Relaxed structures from a DFT study of Re on Nb's site at the 1/2⟨111⟩ screw dislocation in Nb (Im-3m)

They can include metastable forms and reference structures, such as a clean host or a free molecule. Learned potentials proposed many of the starting structures, and made any amorphous part.

The defect in the dipole's cell (Nb404Re), relaxed in PBEsol with the first 222 atoms held:
405
Lattice="20.0833 -20.8592 1.4861 20.0833 20.8592 -1.4861 0 0 8.5031" pbc="T T T"
Nb 20.99 17.399 -1.175
Nb 11.526 10.426 -0.655
Nb 15.645 8.146 -0.403
Nb 15.648 12.7 -0.422
Nb 19.699 5.807 -0.261
Nb 19.711 10.424 -0.332
Nb 19.703 15.042 -0.294
Nb 15.62 3.591 -0.241
Nb 19.57 1.177 -0.067
Nb 6.013 5.881 -0.106
Nb 19.572 19.676 -0.13
Nb 15.473 -1.025 0.122
Nb 10.142 3.651 0.221
Nb 10.147 8.156 0.206
Nb 27.484 -3.616 0.392
Nb 4.822 -1.022 0.353
Nb 14.277 5.873 0.534
Nb 14.278 10.423 0.451
Nb 18.362 8.129 0.621
Nb 18.365 12.718 0.604
Nb 22.359 15.099 0.624
Nb 8.775 1.329 0.714
Nb 4.669 3.598 0.686
Nb 18.322 17.317 0.713
Nb 31.622 -5.887 0.841
Nb 18.316 3.533 0.764
Nb 22.243 1.089 0.862
Nb 14.212 1.311 0.86
Nb 18.139 -1.093 1.017
Nb 8.76 5.883 1.038
Nb 22.065 -3.538 1.114
Nb 35.714 -3.602 1.193
Nb 3.562 -3.392 1.203
Nb 7.447 -1.036 1.178
Nb 22.019 -8.134 1.258
Nb 26.105 -5.878 1.344
Nb 12.903 8.155 1.34
Nb 12.908 12.694 1.323
Nb 26.103 -10.428 1.428
Nb 3.401 1.272 1.47
Nb 12.898 3.611 1.486
Nb 17.011 10.423 1.508
Nb 17.003 5.857 1.586
Nb 21.047 12.747 1.558
Nb 17.01 14.989 1.551
Nb 30.235 -8.16 1.673
Nb 30.24 -3.655 1.658
Nb 10.145 -1.034 1.655
Nb 20.987 3.453 1.705
Nb 20.99 17.399 1.659
Nb 16.892 1.268 1.823
Nb 7.389 3.617 1.793
Nb 20.811 -1.182 1.946
Nb 20.809 -19.681 2.008
Nb 34.369 -5.885 1.985
Nb 20.682 -5.812 2.14
Nb 24.762 -3.595 2.12
Nb 12.847 -1.041 2.131
Nb 11.53 5.879 2.225
Nb 11.526 10.426 2.18
Nb 24.733 -12.705 2.3
Nb 24.736 -8.151 2.282
Nb 2.158 -1.094 2.29
Nb 6.077 1.315 2.434
Nb 15.645 8.146 2.431
Nb 15.648 12.7 2.413
Nb 28.855 -10.43 2.534
Nb 28.852 -5.884 2.488
Nb 19.711 10.424 2.502
Nb 19.703 15.042 2.541
Nb 11.511 1.324 2.578
Nb 15.62 3.591 2.593
Nb 19.699 5.807 2.573
Nb 6.013 5.881 2.729
Nb 19.572 19.676 2.705
Nb 19.57 1.177 2.767
Nb 32.993 -3.622 2.92
Nb 23.49 -1.273 2.89
Nb 19.394 -3.457 3.008
Nb 15.473 -1.025 2.956
Nb 10.147 8.156 3.04
Nb 23.378 -5.862 3.127
Nb 10.142 3.651 3.055
Nb 23.371 -14.994 3.162
Nb 23.37 -10.428 3.205
Nb 27.484 -3.616 3.227
Nb 4.822 -1.022 3.187
Nb 14.278 10.423 3.285
Nb 27.473 -12.699 3.39
Nb 27.478 -8.159 3.373
Nb 14.277 5.873 3.369
Nb 18.365 12.718 3.439
Nb 8.775 1.329 3.548
Nb 4.669 3.598 3.52
Nb 18.362 8.129 3.456
Nb 22.359 15.099 3.459
Nb 18.322 17.317 3.547
Nb 18.316 3.533 3.599
Nb 31.622 -5.887 3.676
Nb 22.243 1.089 3.696
Nb 14.212 1.311 3.694
Nb 22.065 -3.538 3.949
Nb 18.139 -1.093 3.851
Nb 8.76 5.883 3.872
Nb 22.059 -17.322 4
Nb 35.714 -3.602 4.027
Nb 3.562 -3.392 4.038
Nb 7.447 -1.036 4.012
Nb 22.019 -8.134 4.092
Nb 26.105 -5.878 4.179
Nb 12.903 8.155 4.175
Nb 12.908 12.694 4.157
Nb 26.103 -10.428 4.262
Nb 3.401 1.272 4.305
Nb 12.898 3.611 4.321
Nb 17.011 10.423 4.342
Nb 17.003 5.857 4.421
Nb 21.047 12.747 4.392
Nb 17.01 14.989 4.386
Nb 30.235 -8.16 4.508
Nb 30.24 -3.655 4.492
Nb 10.145 -1.034 4.489
Nb 20.987 3.453 4.539
Nb 20.99 17.399 4.494
Nb 7.389 3.617 4.627
Nb 16.892 1.268 4.657
Nb 20.809 -19.681 4.843
Nb 34.369 -5.885 4.819
Nb 20.811 -1.182 4.78
Nb 20.682 -5.812 4.975
Nb 24.762 -3.596 4.954
Nb 12.847 -1.041 4.966
Nb 11.526 10.426 5.014
Nb 24.733 -12.705 5.135
Nb 24.736 -8.151 5.116
Nb 2.158 -1.094 5.124
Nb 11.53 5.879 5.059
Nb 15.648 12.7 5.247
Nb 28.852 -5.884 5.322
Nb 6.077 1.315 5.268
Nb 15.645 8.146 5.265
Nb 19.711 10.424 5.336
Nb 28.855 -10.43 5.368
Nb 11.511 1.324 5.412
Nb 15.62 3.591 5.428
Nb 19.699 5.807 5.407
Nb 19.703 15.042 5.375
Nb 19.572 19.676 5.539
Nb 19.57 1.177 5.602
Nb 6.013 5.881 5.563
Nb 23.49 -1.273 5.725
Nb 32.993 -3.622 5.755
Nb 19.394 -3.457 5.843
Nb 15.473 -1.025 5.79
Nb 10.142 3.651 5.89
Nb 10.147 8.156 5.874
Nb 23.371 -14.994 5.996
Nb 23.37 -10.427 6.039
Nb 23.378 -5.862 5.961
Nb 4.822 -1.022 6.022
Nb 27.484 -3.616 6.061
Nb 14.278 10.423 6.12
Nb 27.473 -12.699 6.225
Nb 27.478 -8.159 6.207
Nb 14.277 5.873 6.203
Nb 18.362 8.129 6.29
Nb 18.365 12.718 6.273
Nb 22.359 15.099 6.293
Nb 8.775 1.329 6.382
Nb 18.316 3.533 6.433
Nb 4.669 3.598 6.355
Nb 18.322 17.317 6.382
Nb 31.622 -5.887 6.51
Nb 22.243 1.089 6.53
Nb 14.212 1.311 6.529
Nb 18.139 -1.093 6.686
Nb 8.76 5.883 6.706
Nb 22.059 -17.322 6.834
Nb 22.065 -3.538 6.783
Nb 7.447 -1.036 6.847
Nb 22.019 -8.134 6.926
Nb 35.714 -3.602 6.861
Nb 3.562 -3.392 6.872
Nb 26.105 -5.878 7.013
Nb 12.903 8.155 7.009
Nb 12.908 12.694 6.991
Nb 26.103 -10.428 7.097
Nb 3.401 1.272 7.139
Nb 12.898 3.611 7.155
Nb 17.011 10.423 7.177
Nb 21.047 12.747 7.226
Nb 17.01 14.989 7.22
Nb 30.235 -8.16 7.342
Nb 30.24 -3.655 7.327
Nb 10.145 -1.034 7.324
Nb 17.003 5.857 7.255
Nb 20.987 3.453 7.373
Nb 16.892 1.268 7.491
Nb 7.389 3.617 7.461
Nb 20.811 -1.182 7.614
Nb 20.809 -19.681 7.677
Nb 34.369 -5.885 7.653
Nb 20.682 -5.812 7.809
Nb 24.762 -3.595 7.789
Nb 12.847 -1.041 7.8
Nb 11.53 5.879 7.894
Nb 24.733 -12.705 7.969
Nb 24.736 -8.151 7.951
Nb 2.158 -1.094 7.958
Nb 6.077 1.315 8.103
Nb 28.855 -10.43 8.202
Nb 28.852 -5.884 8.157
Nb 11.511 1.324 8.247
Nb 32.993 -3.622 8.589
Nb 23.49 -1.273 8.559
Nb 19.394 -3.457 8.677
Nb 23.371 -14.994 8.831
Nb 23.378 -5.862 8.795
Nb 23.37 -10.427 8.874
Nb 27.478 -8.159 9.042
Nb 27.473 -12.699 9.059
Nb 22.059 -17.322 9.669
Nb 27.62 10.421 -0.604
Nb 23.688 8.081 -0.386
Nb 23.692 12.772 -0.398
Nb 34.171 3.382 -0.148
Nb 30.237 1.04 0.225
Nb 30.26 5.782 0.182
Nb 36.978 -1.274 0.408
Nb 26.316 8.072 0.423
Nb 26.315 12.78 0.423
Nb 11.457 -8.103 0.644
Nb 11.462 -3.392 0.558
Nb 26.298 3.372 0.58
Nb 22.373 10.427 0.582
Nb 32.933 1.045 0.703
Nb 36.816 3.392 0.681
Nb 22.358 5.752 0.65
Nb 7.539 -5.732 0.915
Nb 26.171 -1.314 1.019
Nb 32.849 5.735 0.966
Nb 18.022 -5.759 1.226
Nb 31.606 -1.327 1.168
Nb 28.93 8.08 1.218
Nb 18.024 -15.101 1.264
Nb 22.018 -12.723 1.276
Nb 18.01 -10.433 1.302
Nb 14.086 -3.376 1.293
Nb 28.925 3.392 1.313
Nb 14.068 -8.092 1.44
Nb 25.006 10.425 1.428
Nb 14.036 -12.788 1.455
Nb 35.556 1.021 1.528
Nb 24.997 5.725 1.491
Nb 24.993 15.132 1.473
Nb 21.046 8.103 1.571
Nb 10.174 -10.482 1.657
Nb 10.148 -5.749 1.671
Nb 24.91 1.021 1.755
Nb 31.551 3.4 1.943
Nb 6.208 -3.372 2.03
Nb 31.551 8.079 1.958
Nb 16.736 -3.394 2.119
Nb 28.874 -1.328 2.137
Nb 20.679 -15.048 2.175
Nb 20.671 -10.428 2.214
Nb 27.624 10.422 2.229
Nb 16.702 -12.776 2.283
Nb 16.687 -8.09 2.263
Nb 34.302 -1.316 2.279
Nb 27.627 5.729 2.28
Nb 12.761 -5.74 2.42
Nb 38.221 1.09 2.425
Nb 23.688 8.081 2.447
Nb 23.693 12.773 2.436
Nb 12.766 -10.446 2.475
Nb 27.538 1.04 2.577
Nb 23.648 3.387 2.589
Nb 8.845 -8.095 2.699
Nb 34.175 3.371 2.693
Nb 8.833 -3.386 2.768
Nb 30.239 5.749 3.037
Nb 19.391 -17.404 3.057
Nb 19.336 -8.107 3.143
Nb 30.238 1.04 3.057
Nb 15.389 -15.125 3.247
Nb 19.337 -12.752 3.163
Nb 15.387 -5.729 3.212
Nb 36.979 -1.276 3.243
Nb 15.378 -10.442 3.284
Nb 26.304 8.072 3.266
Nb 26.313 12.779 3.256
Nb 11.462 -3.39 3.392
Nb 26.296 3.372 3.413
Nb 22.372 10.427 3.414
Nb 11.456 -8.105 3.477
Nb 32.931 1.041 3.539
Nb 36.817 3.391 3.516
Nb 22.357 5.752 3.482
Nb 7.538 -5.73 3.75
Nb 32.842 5.737 3.801
Nb 26.171 -1.315 3.853
Nb 31.606 -1.327 4.002
Nb 18.024 -15.105 4.096
Nb 22.017 -12.723 4.111
Nb 18.012 -10.428 4.135
Nb 18.022 -5.759 4.06
Nb 14.087 -3.375 4.127
Nb 28.92 3.387 4.146
Nb 28.926 8.08 4.051
Nb 14.072 -12.788 4.302
Nb 14.073 -8.081 4.28
Nb 24.989 5.721 4.327
Nb 24.999 10.428 4.264
Nb 24.994 15.131 4.308
Nb 35.556 1.021 4.363
Nb 21.045 8.103 4.406
Nb 10.154 -10.447 4.511
Nb 10.15 -5.747 4.502
Nb 24.911 1.022 4.589
Nb 31.55 3.4 4.782
Nb 6.208 -3.371 4.864
Nb 31.533 8.079 4.89
Nb 20.678 -15.048 5.011
Nb 16.736 -3.392 4.953
Nb 28.874 -1.326 4.972
Nb 16.698 -12.776 5.116
Nb 20.671 -10.428 5.05
Nb 16.689 -8.089 5.098
Nb 34.303 -1.317 5.114
Nb 27.622 5.734 5.117
Nb 27.62 10.416 5.067
Nb 12.761 -10.448 5.31
Nb 12.759 -5.735 5.258
Nb 38.222 1.089 5.26
Nb 23.687 8.08 5.281
Nb 23.691 12.772 5.272
Nb 27.537 1.04 5.413
Nb 23.646 3.387 5.424
Nb 8.84 -8.089 5.532
Nb 34.17 3.377 5.525
Nb 8.833 -3.387 5.603
Nb 19.389 -17.404 5.892
Nb 30.235 1.043 5.894
Nb 30.232 5.749 5.874
Nb 19.335 -12.752 5.996
Nb 19.334 -8.107 5.978
Nb 15.386 -5.729 6.047
Nb 15.384 -15.131 6.085
Nb 15.373 -10.437 6.121
Nb 36.979 -1.275 6.077
Nb 26.299 8.071 6.099
Nb 26.315 12.778 6.091
Nb 11.462 -3.391 6.227
Nb 26.298 3.373 6.247
Nb 11.457 -8.105 6.314
Nb 36.816 3.39 6.349
Nb 22.356 5.752 6.319
Nb 22.372 10.427 6.251
Nb 32.933 1.042 6.371
Nb 7.537 -5.729 6.585
Nb 26.171 -1.314 6.687
Nb 32.826 5.771 6.656
Nb 31.606 -1.326 6.836
Nb 18.019 -15.101 6.932
Nb 22.015 -12.723 6.945
Nb 18.023 -5.758 6.896
Nb 28.96 8.081 6.896
Nb 18.005 -10.432 6.971
Nb 14.087 -3.374 6.963
Nb 28.924 3.397 6.985
Nb 14.068 -12.787 7.136
Nb 14.068 -8.087 7.114
Nb 25.002 10.424 7.097
Nb 24.994 15.13 7.142
Nb 35.556 1.024 7.198
Nb 24.992 5.725 7.161
Nb 21.043 8.103 7.24
Nb 10.148 -10.446 7.346
Nb 10.148 -5.751 7.339
Nb 24.91 1.023 7.424
Nb 31.551 3.397 7.614
Nb 6.208 -3.372 7.699
Re 31.542 8.079 7.676
Nb 20.678 -15.048 7.844
Nb 16.736 -3.393 7.788
Nb 28.874 -1.326 7.805
Nb 20.67 -10.428 7.883
Nb 16.687 -8.088 7.931
Nb 34.302 -1.316 7.948
Nb 27.623 5.73 7.949
Nb 16.686 -12.776 7.958
Nb 12.761 -5.738 8.089
Nb 38.222 1.091 8.093
Nb 12.74 -10.484 8.165
Nb 27.538 1.043 8.245
Nb 23.646 3.388 8.259
Nb 8.844 -8.099 8.372
Nb 8.833 -3.387 8.437
Nb 19.39 -17.403 8.726
Nb 19.336 -12.752 8.829
Nb 19.335 -8.108 8.812
Nb 15.39 -15.13 8.918
Nb 15.386 -5.733 8.882
Nb 15.378 -10.437 8.955

The defect in the dipole's cell (Nb404Re), relaxed in PBEsol with the first 222 atoms held:
405
Lattice="20.0833 -20.8592 1.4861 20.0833 20.8592 -1.4861 0 0 8.5031" pbc="T T T"
Nb 20.99 17.399 -1.175
Nb 27.617 10.427 -0.593
Nb 15.645 8.146 -0.403
Nb 23.689 8.079 -0.38
Nb 15.648 12.7 -0.422
Nb 23.69 12.772 -0.394
Nb 19.711 10.424 -0.332
Nb 19.703 15.042 -0.294
Nb 34.175 3.365 -0.151
Nb 15.62 3.591 -0.241
Nb 6.013 5.881 -0.106
Nb 19.572 19.676 -0.13
Nb 10.142 3.651 0.221
Nb 36.981 -1.276 0.408
Nb 4.822 -1.022 0.353
Nb 26.309 8.07 0.441
Nb 26.31 12.783 0.428
Nb 14.277 5.873 0.534
Nb 14.278 10.423 0.451
Nb 11.457 -8.085 0.644
Nb 11.462 -3.385 0.558
Nb 18.362 8.129 0.621
Nb 22.372 10.425 0.586
Nb 18.365 12.718 0.604
Nb 22.359 15.099 0.624
Nb 8.775 1.329 0.714
Nb 36.821 3.387 0.676
Nb 4.669 3.598 0.686
Nb 18.322 17.317 0.713
Nb 7.535 -5.726 0.917
Nb 14.212 1.311 0.86
Nb 32.847 5.721 0.962
Nb 8.76 5.883 1.038
Nb 3.562 -3.392 1.203
Nb 7.447 -1.036 1.178
Nb 28.925 8.08 1.235
Nb 18.022 -15.104 1.255
Nb 12.903 8.155 1.34
Nb 14.072 -8.076 1.438
Nb 25.001 10.426 1.438
Nb 14.071 -12.788 1.451
Nb 35.56 1.017 1.526
Nb 3.401 1.272 1.47
Nb 12.898 3.611 1.486
Nb 17.011 10.423 1.508
Nb 24.991 15.132 1.475
Nb 17.003 5.857 1.586
Nb 21.045 8.102 1.573
Nb 21.047 12.747 1.558
Nb 17.01 14.989 1.551
Nb 10.149 -10.432 1.682
Nb 10.148 -5.739 1.67
Nb 10.145 -1.034 1.655
Nb 20.99 17.399 1.659
Nb 7.389 3.617 1.793
Nb 20.809 -19.681 2.008
Nb 6.207 -3.37 2.03
Nb 31.542 8.079 2.007
Nb 12.847 -1.041 2.131
Nb 20.678 -15.047 2.173
Nb 11.53 5.879 2.225
Nb 27.617 10.427 2.242
Nb 16.691 -12.777 2.273
Nb 2.158 -1.094 2.29
Nb 12.761 -5.727 2.421
Nb 38.224 1.089 2.424
Nb 6.077 1.315 2.434
Nb 15.645 8.146 2.431
Nb 15.648 12.7 2.413
Nb 23.69 12.772 2.44
Nb 12.764 -10.432 2.472
Nb 23.689 8.079 2.455
Nb 19.711 10.424 2.502
Nb 19.703 15.042 2.541
Nb 11.511 1.324 2.578
Nb 15.62 3.591 2.593
Nb 8.84 -8.084 2.707
Nb 34.175 3.365 2.683
Nb 6.013 5.881 2.729
Nb 19.572 19.676 2.705
Nb 8.831 -3.384 2.768
Nb 19.392 -17.403 3.054
Nb 10.142 3.651 3.055
Nb 15.39 -15.137 3.239
Nb 23.371 -14.994 3.162
Nb 36.981 -1.276 3.243
Nb 4.822 -1.022 3.187
Nb 15.38 -10.431 3.275
Nb 26.309 8.07 3.276
Nb 14.278 10.423 3.285
Nb 26.31 12.783 3.262
Nb 11.462 -3.385 3.392
Nb 14.277 5.873 3.369
Nb 22.372 10.425 3.42
Nb 18.365 12.718 3.439
Nb 11.457 -8.085 3.478
Nb 8.775 1.329 3.548
Nb 36.821 3.387 3.51
Nb 4.669 3.598 3.52
Nb 18.362 8.129 3.456
Nb 22.359 15.099 3.459
Nb 18.322 17.317 3.547
Nb 14.212 1.311 3.694
Nb 7.535 -5.726 3.752
Nb 32.847 5.721 3.796
Nb 8.76 5.883 3.872
Nb 22.059 -17.322 4
Nb 3.562 -3.392 4.038
Nb 7.447 -1.036 4.012
Nb 18.022 -15.104 4.089
Nb 28.925 8.08 4.069
Nb 12.903 8.155 4.175
Nb 14.071 -12.788 4.286
Nb 14.072 -8.076 4.272
Nb 3.401 1.272 4.305
Nb 12.898 3.611 4.321
Nb 17.011 10.423 4.342
Nb 25.001 10.426 4.272
Nb 24.991 15.132 4.309
Nb 35.56 1.017 4.36
Nb 17.003 5.857 4.421
Nb 21.044 8.102 4.407
Nb 21.047 12.747 4.392
Nb 17.01 14.989 4.386
Nb 10.149 -10.432 4.517
Nb 10.148 -5.739 4.504
Nb 10.145 -1.034 4.489
Nb 20.99 17.399 4.494
Nb 7.389 3.617 4.627
Nb 20.809 -19.681 4.843
Nb 31.542 8.079 4.841
Nb 6.207 -3.37 4.864
Nb 20.678 -15.047 5.007
Nb 12.847 -1.041 4.966
Nb 16.691 -12.777 5.107
Nb 2.158 -1.094 5.124
Nb 11.53 5.879 5.059
Nb 27.617 10.427 5.076
Nb 15.648 12.7 5.247
Nb 12.764 -10.432 5.306
Nb 12.761 -5.727 5.255
Nb 38.224 1.089 5.258
Nb 6.077 1.315 5.268
Nb 15.645 8.146 5.265
Nb 23.689 8.079 5.289
Nb 19.711 10.424 5.336
Nb 23.69 12.772 5.275
Nb 11.511 1.324 5.412
Nb 15.62 3.591 5.428
Nb 19.703 15.042 5.375
Nb 8.84 -8.084 5.541
Nb 34.175 3.365 5.518
Nb 19.572 19.676 5.539
Nb 8.831 -3.384 5.602
Nb 6.013 5.881 5.563
Nb 19.392 -17.404 5.888
Nb 10.142 3.651 5.89
Nb 23.371 -14.994 5.996
Nb 4.822 -1.022 6.022
Nb 15.39 -15.137 6.073
Nb 15.38 -10.431 6.11
Nb 36.981 -1.276 6.077
Nb 26.309 8.07 6.11
Nb 14.278 10.423 6.12
Nb 26.31 12.783 6.096
Nb 11.462 -3.385 6.226
Nb 14.277 5.873 6.203
Nb 11.457 -8.085 6.313
Nb 36.821 3.387 6.344
Nb 18.362 8.129 6.29
Nb 22.372 10.425 6.254
Nb 18.365 12.718 6.273
Nb 22.359 15.099 6.293
Nb 8.775 1.329 6.382
Nb 4.669 3.598 6.355
Nb 18.322 17.317 6.382
Nb 14.212 1.311 6.529
Nb 7.535 -5.726 6.586
Nb 32.847 5.721 6.63
Nb 8.76 5.883 6.706
Nb 22.059 -17.322 6.834
Nb 7.447 -1.036 6.847
Nb 18.022 -15.104 6.923
Nb 3.562 -3.392 6.872
Nb 28.925 8.08 6.903
Nb 12.903 8.155 7.009
Nb 14.071 -12.788 7.12
Nb 14.072 -8.075 7.106
Nb 3.401 1.272 7.139
Nb 25.001 10.426 7.107
Nb 24.991 15.132 7.143
Nb 35.56 1.017 7.195
Nb 12.898 3.611 7.155
Nb 21.045 8.102 7.242
Nb 17.011 10.423 7.177
Nb 21.047 12.747 7.226
Nb 17.01 14.989 7.22
Nb 10.148 -5.739 7.339
Nb 10.145 -1.034 7.324
Nb 17.003 5.857 7.255
Nb 10.149 -10.432 7.351
Nb 7.389 3.617 7.461
Nb 20.809 -19.681 7.677
Nb 6.207 -3.37 7.699
Nb 31.542 8.079 7.675
Nb 20.678 -15.047 7.841
Nb 12.847 -1.041 7.8
Nb 16.691 -12.777 7.942
Nb 11.53 5.879 7.894
Nb 2.158 -1.094 7.958
Nb 12.764 -10.432 8.14
Nb 12.761 -5.727 8.089
Nb 38.224 1.089 8.092
Nb 6.077 1.315 8.103
Nb 11.511 1.324 8.247
Nb 8.84 -8.084 8.375
Nb 8.831 -3.384 8.437
Nb 19.392 -17.403 8.723
Nb 23.371 -14.994 8.831
Nb 15.39 -15.137 8.907
Nb 15.38 -10.431 8.944
Nb 22.059 -17.322 9.669
Nb 11.526 10.428 -0.659
Nb 19.698 5.808 -0.26
Nb 23.641 3.385 -0.23
Nb 19.573 1.175 -0.06
Nb 15.477 -1.027 0.121
Nb 30.23 1.025 0.23
Nb 30.234 5.733 0.21
Nb 10.146 8.157 0.204
Nb 27.433 -3.61 0.364
Nb 26.29 3.36 0.593
Nb 32.932 1.029 0.701
Nb 22.357 5.753 0.656
Nb 31.613 -5.885 0.835
Nb 18.315 3.532 0.767
Nb 22.237 1.093 0.871
Nb 26.159 -1.315 1.027
Nb 18.147 -1.098 1.019
Nb 22.08 -3.531 1.118
Nb 18.037 -5.753 1.224
Nb 35.711 -3.602 1.192
Nb 31.6 -1.337 1.162
Nb 22.015 -12.722 1.274
Nb 18.01 -10.428 1.293
Nb 22.026 -8.126 1.252
Nb 26.101 -5.87 1.328
Nb 14.091 -3.373 1.293
Nb 28.919 3.378 1.326
Nb 12.906 12.697 1.318
Nb 26.101 -10.422 1.419
Nb 24.993 5.719 1.506
Nb 30.226 -3.654 1.646
Nb 30.228 -8.158 1.662
Nb 20.985 3.453 1.711
Nb 24.899 1.014 1.768
Nb 16.893 1.265 1.825
Nb 31.55 3.377 1.948
Nb 34.366 -5.884 1.982
Nb 20.824 -1.184 1.953
Nb 20.702 -5.805 2.137
Nb 24.759 -3.584 2.07
Nb 16.741 -3.393 2.118
Nb 28.855 -1.338 2.138
Nb 20.671 -10.426 2.21
Nb 11.527 10.427 2.174
Nb 24.731 -12.702 2.298
Nb 16.698 -8.082 2.258
Nb 24.734 -8.141 2.271
Nb 34.302 -1.32 2.277
Nb 27.621 5.719 2.295
Nb 28.853 -10.431 2.526
Nb 28.841 -5.88 2.475
Nb 27.532 1.036 2.599
Nb 23.642 3.388 2.602
Nb 19.698 5.807 2.574
Nb 19.568 1.175 2.773
Nb 32.989 -3.621 2.917
Nb 23.493 -1.274 2.907
Nb 19.399 -3.457 3.014
Nb 15.476 -1.027 2.955
Nb 30.235 5.733 3.044
Nb 10.146 8.156 3.039
Nb 19.343 -8.103 3.137
Nb 23.39 -5.851 3.122
Nb 30.231 1.024 3.064
Nb 19.334 -12.751 3.156
Nb 23.371 -10.424 3.2
Nb 15.392 -5.727 3.209
Nb 27.468 -3.616 3.219
Nb 27.472 -12.699 3.386
Nb 27.476 -8.163 3.363
Nb 26.29 3.362 3.427
Nb 32.932 1.029 3.535
Nb 22.358 5.753 3.492
Nb 18.315 3.531 3.603
Nb 31.615 -5.886 3.668
Nb 22.238 1.09 3.705
Nb 26.16 -1.326 3.864
Nb 18.143 -1.097 3.854
Nb 35.712 -3.602 4.027
Nb 22.082 -3.536 3.951
Nb 31.599 -1.335 3.997
Nb 22.016 -12.721 4.11
Nb 18.011 -10.427 4.129
Nb 22.022 -8.135 4.084
Nb 18.033 -5.755 4.061
Nb 14.09 -3.373 4.127
Nb 26.103 -5.875 4.161
Nb 28.919 3.378 4.161
Nb 12.906 12.696 4.153
Nb 26.101 -10.428 4.255
Nb 24.994 5.717 4.341
Nb 30.233 -8.161 4.499
Nb 30.234 -3.656 4.479
Nb 20.985 3.452 4.545
Nb 24.906 1.013 4.606
Nb 16.892 1.264 4.66
Nb 34.366 -5.884 4.817
Nb 20.82 -1.19 4.789
Nb 31.55 3.377 4.782
Nb 20.671 -10.426 5.045
Nb 20.7 -5.803 4.974
Nb 24.766 -3.604 5.003
Nb 16.741 -3.393 4.952
Nb 28.855 -1.339 4.976
Nb 11.526 10.426 5.011
Nb 24.732 -12.703 5.133
Nb 16.697 -8.081 5.093
Nb 24.743 -8.142 5.108
Nb 34.301 -1.32 5.112
Nb 27.621 5.72 5.13
Nb 28.839 -5.886 5.312
Nb 28.854 -10.431 5.361
Nb 27.529 1.026 5.432
Nb 23.642 3.38 5.439
Nb 19.699 5.805 5.409
Nb 19.573 1.171 5.61
Nb 23.494 -1.278 5.74
Nb 32.989 -3.621 5.752
Nb 19.408 -3.458 5.846
Nb 15.475 -1.027 5.791
Nb 30.23 1.026 5.899
Nb 30.234 5.732 5.879
Nb 10.147 8.155 5.873
Nb 19.335 -12.75 5.99
Nb 23.371 -10.421 6.036
Nb 19.347 -8.1 5.974
Nb 23.392 -5.856 5.955
Nb 15.392 -5.726 6.044
Nb 27.474 -3.621 6.056
Nb 27.472 -12.7 6.223
Nb 27.478 -8.165 6.196
Nb 26.292 3.36 6.261
Nb 22.358 5.751 6.326
Nb 32.932 1.03 6.37
Nb 18.316 3.531 6.436
Nb 31.613 -5.886 6.503
Nb 22.244 1.08 6.546
Nb 26.144 -1.36 6.72
Nb 18.145 -1.099 6.687
Nb 22.125 -3.538 6.807
Nb 31.598 -1.335 6.83
Nb 22.016 -12.721 6.944
Nb 22.031 -8.123 6.925
Nb 18.034 -5.752 6.891
Nb 35.711 -3.602 6.861
Nb 18.011 -10.426 6.963
Nb 26.083 -5.837 7.008
Nb 14.09 -3.372 6.962
Nb 28.918 3.375 6.996
Nb 12.905 12.696 6.987
Nb 26.104 -10.425 7.088
Nb 24.992 5.718 7.174
Nb 30.23 -8.162 7.332
Nb 30.223 -3.656 7.318
Nb 24.905 1.012 7.439
Nb 20.986 3.451 7.379
Nb 16.894 1.265 7.494
Nb 20.82 -1.186 7.623
Nb 31.549 3.376 7.616
Nb 34.364 -5.884 7.652
Nb 20.7 -5.804 7.807
Re 24.764 -3.591 7.788
Nb 16.744 -3.393 7.787
Nb 28.861 -1.335 7.808
Nb 20.673 -10.424 7.879
Nb 16.698 -8.081 7.927
Nb 24.74 -8.145 7.941
Nb 34.301 -1.321 7.946
Nb 24.732 -12.702 7.967
Nb 27.62 5.719 7.963
Nb 28.839 -5.881 8.145
Nb 28.853 -10.43 8.196
Nb 27.526 1.025 8.263
Nb 32.985 -3.621 8.584
Nb 23.516 -1.308 8.565
Nb 19.412 -3.456 8.677
Nb 19.334 -12.752 8.825
Nb 19.347 -8.103 8.81
Nb 23.413 -5.814 8.766
Nb 23.369 -10.422 8.871
Nb 15.393 -5.726 8.878
Nb 27.471 -8.152 9.025
Nb 27.472 -12.698 9.056
